Computed values

formula  symmetry  case  theory  remark  result
Ru(OH) adsorbed on Al/Ru-terminated RuAl(110)  -  -  rev-vdW-DF2  -  net charge of the adsorbed species by Bader analysis -0.66 e; ΔΦ (after minus before adsorption) at one adsorbate per 1.01 nm² 0.14 eV; ω_max of the adsorbate (harmonic) 3675 cm-1
otherwise H-covered Si(110)  -  band of the Ge-Cl stretch of Cl bonded to Ge (one mode per cell) at the reacting site after the step SiHCl3(g) → SiHCl2* + Cl* (at two bonded surface atoms (bare Ge and bare Ge)), 1.3 nm² cell  rev-vdW-DF2  not checked against measurements; the product may have lower forms  IR intensity per cell with the field normal to the surface 2.7 km/mol
amorphous In-Ga oxide (In:Ga = 2:1)  -  O atom (bonded to 2 In and 1 Ga; 3.35 Å from the defect) at interstitial H (charge -1; as H on metal; nearest metals In at 1.8 Å, In at 2.0 Å, In at 3.0 Å, In at 3.4 Å and Ga at 3.5 Å)  DFT (r2SCAN)  not checked against measurements; a learned potential made the glass; usually not the lowest form at this charge; includes a lasting rearrangement of the glass; without the cell's charged background, about 0.2 eV higher per unit of positive charge; with the core hole its sign may differ  O 1s binding energy shift in the initial-state approximation, relative to the O mean in the pristine film -0.31 eV; initial-state chemical shift of the O 1s XPS binding energy from the same atom's defect-free value 0.03 eV
amorphous oxide with a metal composition of In:Ga:Zn = 1:3:6  -  O atom (bonded to 1 Ga and 3 Zn; 2.86 Å from the defect) at an O vacancy holding one H (charge -1; as H on metal; the missing O was bonded to 4 Zn; nearest metals Zn at 1.6 Å, Zn at 1.8 Å, Zn at 1.8 Å, Zn at 2.3 Å and Zn at 3.1 Å)  DFT (r2SCAN)  such values missed their lab check; a learned potential made the glass; metals trap two of the electrons, and in HSE06 such forms are almost never as stable as charge +1  oxygen-17 quadrupolar coupling C_Q 2.62 MHz; asymmetry parameter η of the electric field gradient tensor 0.13
monoclinic HfO2  -  N-N pair (N_{O}–N_{O}), on O bonded to 3 Hf at 2.08 Å on average and O bonded to 3 Hf at 2.08 Å on average, magnetization 0 μB per cell at charge 0 and 1 μB per cell at charge -1, not the lowest-energy form at charge -1  hybrid DFT (HSE06)  it has rearranged away from the named sites; one charge is never the lowest (negative U); such barriers missed their lab check, and real ones can be far lower  classical barrier to electron trapping by the defect in charge state 0, from configuration-coordinate curves 0.03 eV; Marcus barrier for conduction-band electron capture by the 0 charge state 0.04 eV
gas-phase oxidative addition of HI to IrCl(CO)3 to form IrHClI(CO)3  -  -  ωB97X-D3(BJ)  the path may end in a higher isomer of the product  entropy of reaction at 298 K and 1 bar -152.2 J/(mol K); zero-point energy correction to the reaction enthalpy 12.2 kJ/mol
O2 interstitial in amorphous InGaZnO4 with a low mass density of 5.24 g cm⁻³  -  -  hybrid DFT (HSE06)  a learned potential made the glass; not checked against measurements; only 4 of 8 sites gave a value; it may sooner change its charge at most sites; a lower hop is often missed; one hop doesn't show how mobile it is; the sites that gave a value needn't be typical  O2 migration barrier standard deviation (lowest single hop per site, over sites next to voids, defect charge 0) 0.67 eV
O in-diffusion at Al-terminated NiAl(100)  -  θ_O = 10.6 nm⁻² (7 atoms/cell), least-bound atom, IS: lowest subsurface minimum at depth ≤ 2.15 Å, FS: lowest minimum at depth 2.15–4.3 Å, rest of the adlayer still adsorbed  BEEF-vdW on rescaled rev-vdW-DF2 geometries  not checked against measurements; the layer reconstructs the surface, and other reconstructions may be lower; a whole plane shifted sideways, so it may depend on the slab's size; metastable, as a structure with a displaced host atom lies lower; the saddle leads to a state with a displaced host atom; not the effective barrier, as the route passes a lower minimum that would trap the atom  energy of the saddle point relative to the starting site, without zero-point energy 1.71 eV
gaseous Cr(CO)4(SMe2)  -  name: tetracarbonyl(dimethyl sulfide)chromium  ωB97X-D3(BJ)  -  smallest chromium–carbon internuclear separation (central atom to ligand) 1.826 Å; maximum Cr–C distance (central atom to ligand) 1.896 Å; r(Cr-S) 2.333 Å; smallest C–Cr–C bond angle 88 deg; maximum bond angle θ(C-Cr-C) 174 deg; minimum C-Cr-S angle 93 deg
amorphous gallium-zinc oxide (2:1 Ga:Zn)  -  Ga atom (neighbours O at 1.88, 1.89, 1.91 and 2.34 Å; H at 1.58 Å; nearest metal Zn at 2.75 Å; 1.58 Å from the defect) at interstitial H (charge -1; as H on metal; nearest metals Ga at 1.6 Å, Zn at 1.9 Å, Ga at 3.0 Å, Ga at 3.3 Å and Ga at 3.6 Å)  HSE06 on r2SCAN geometries  such values missed their lab check; a learned potential made the glass; usually not the lowest form at this charge; includes a lasting rearrangement of the glass  ⁷¹Ga NMR quadrupolar coupling parameter C_Q -16.3 MHz; asymmetry parameter η of the electric field gradient tensor 0.72
α-quartz SiO2(10-10) with 7.6 vicinal silanols per nm²  -  ordered monolayer of the aminosilane C14H16F17NSi (O-H* + R-SiMe2(NMe2) → O-SiMe2R* + HNMe2, R = 1H,1H,2H,2H-perfluorodecyl), 2.55 molecules per nm², 2 per cell  rev-vdW-DF2  this kind of calculation missed its lab check; such tilts were far too large  mean chain tilt from the substrate normal 44 deg
rutile GeO2  -  F-As pair (F_{O}–As_{Ge}), charge +1, spin 1/2, about Cs symmetry, nucleus: O with 3 Ge at 1.87 to 1.91 Å, 4.33 Å from the atom with the most spin, mean of 2 alike  DD-PBE0 on HSE06 geometries  this charge is never the stable one  isotropic ¹⁷O HFCC -14.2 MHz; ¹⁷O dipolar hyperfine coupling T (A∥ = a_iso + 2T) -1.77 MHz; ¹⁷O NQCC 8.07 MHz; atomic spin population (Voronoi partitioning) 0.011 electrons
amorphous indium-gallium oxide (1:2 In:Ga)  -  O atom (bonded to 1 In and 2 Ga; 3.65 Å from the defect) at an O vacancy (charge +2; the missing O was bonded to 3 Ga; nearest metals Ga at 2.2 Å, Ga at 2.6 Å, Ga at 2.6 Å, Ga at 3.1 Å and Ga at 3.2 Å)  LAK on r2SCAN geometries  such values missed their lab check; a learned potential made the glass; includes a lasting rearrangement of the glass; the sign means little, as η is near 1  oxygen-17 quadrupolar coupling C_Q -5.41 MHz
hexafluoroacetylacetone (enol) adsorbed on fluorinated rutile SnO2(110), with 4.7 terminal F and 4.7 bridging F per nm²  -  0.78 intact molecules per nm²  r2SCAN+rVV10  the gap nearly closes, so it's sensitive to the cell and method  distortion energy of the surface on adsorption 0.07 eV; adsorbate preparation energy 0.06 eV; interaction energy between the deformed adsorbate and the deformed surface -0.83 eV; nonlocal dispersion contribution to the adsorption energy -0.38 eV
BN  F-43m  interstitial Au, with the pure elements as reservoirs  hybrid DFT (HSE06)  a lower state may be missing; the guest may have taken a host atom's site; not checked against measurements  defect formation energy at the valence band maximum (q = +2) 16.85 eV
tausonite (SrTiO3)  -  substitutional Zn impurity at the Ti site, using elemental reference phases for the atomic chemical potentials  hybrid DFT (HSE06)  a hybrid suits this metal reservoir poorly; not checked against measurements  defect formation energy at the valence band maximum (q = 0) 8.98 eV
WC(01-12) surface  P-6m2  stepped WC-type slab (16.1 Å thick, 5.79 × 5.82 Å lateral cell), one of its two surfaces, the C atom nearest the surface  DFT (r2SCAN)  r2SCAN probably overstates the clean faces' magnetism  q_Bader (lower of 2 distinct values) -1.36 e; Bader partial charge QB (max. of 2 distinct values) -1.27 e; minimum C–W separation (smallest of its 2 different values) 1.979 Å; d_min(C–W), higher of 2 distinct values 2.121 Å
amorphous In-Ga oxide (In:Ga = 1:1)  -  Ga atom (with a share of the trapped electrons; neighbours O at 1.85, 1.89 and 1.96 Å; nearest metal In at 2.63 Å; 1.43 Å from the defect) at an O vacancy (charge 0; the missing O was bonded to 1 In and 2 Ga; nearest metals Ga at 1.4 Å, In at 1.9 Å, Ga at 2.2 Å, In at 3.6 Å and Ga at 3.7 Å)  LAK ΔSCF on r2SCAN geometries  not checked against measurements; a learned potential made the glass  Ga 2p core-level binding energy shift relative to the Ga average in the defect-free film -0.38 eV
ordered Hf0.5Zr0.5O2  Pc  Ti-Ga pair (Ti_{Hf}–Ga_{Hf}), polar orthorhombic phase, Hf and Zr in alternate (001) planes, charge 0, spin 1/2, about C1 symmetry, nucleus: Ga with 4 O at 1.90 to 1.97 Å, part of the defect, 2.81 Å from the atom with the most spin  r2SCAN on HSE06 geometries  a lower, rearranged state exists; the isotropic part lacks core polarization; in a test radical the isotropic part was over 25% off the all-electron value  gallium-69 contact hyperfine constant -9.74 MHz; dipolar hyperfine coupling T(⁶⁹Ga) (A∥ = A_iso + 2T) 0.35 MHz
polar orthorhombic Hf0.5Zr0.5O2(001) thin film (space group Pca2_1) with silicon-terminated CoSi2(001) top and bottom electrodes shorted together  -  8 cation planes thick, ordered alloy, fluorite-type CoSi2 strained to fit the film, abrupt single-domain model, polarization counted from cubic fluorite, with 1/2 O removed for each outermost cation at its top interface, polarized toward the top interface, planes counted from the interface that the polarization points away from  r2SCAN+rVV10  not checked against measurements; the electrode is strained by up to 5.1%  LDOS at EF (cation plane 7) 0.014 per eV per cation; LDOS at EF (cation plane 8) 0.16 per eV per cation
hexagonal La2O3  P-3m1  Fe on La's site, net spin 5 μB at charge 0 and 4 μB at charge -1  HISS  -  configuration coordinate displacement ΔQ for the 0/-1 transition 5.13 amu^½ Å; max. atomic displacement, 0/-1 0.77 Å
third intermediate (INT3) of Si–O bond cleavage by the F⁻ anion in water, Si(OSiH3)F2–OSiH3 SiO2 model cluster  -  6 further explicit waters, etchant at 1 mol/L, associative path; at this point: adduct  ωB97M-V/SMD//B3LYP-D4  -  Si(central)–O(leaving) Wiberg index 0.54; q_IAO(central Si) 1.91 e; intrinsic atomic orbital (IAO) charge of the departing oxygen -1.01 e
Ag-doped (11-23)[1-100] symmetric tilt GB in hcp Ru  -  solute on the roomiest Ru site, 0.83 nm² of boundary per solute atom  DFT (r2SCAN)  this method missed its lab check  segregation energy relative to a substitutional site in bulk Ru (negative = favorable segregation) -1.25 eV
Sr:Hf0.5Zr0.5O2, monoclinic P21/c, with Sr on 3.12% of cation sites, compensating V_O on 1.56% and uncompensated V_O on 1.56% of O sites  -  σ = 0, single SQS configuration, Zr16Hf15SrO62  r2SCAN+rVV10  -  Born effective charge Z* of Sr (average) 2.37 e; Born effective charge Z* of Hf (average) 5.14 e; Born effective charge Z* of Zr (average) 5.18 e; Born effective charge Z* of O (average) -2.62 e